DFT results

The reaction O-H* + MoF6 → O-MoF5* + HF (with that O pulled off the surface) on hydroxylated monoclinic HfO2(-111), with 2.3 terminal OH and 2.3 bridging OH per nm² (1.31 nm² cell) was studied in HSE06-D3(BJ)//r2SCAN+rVV10 (remark: not checked against measurements), where its reaction energy including product desorption, relative to the separated reactants equals -2.93 eV.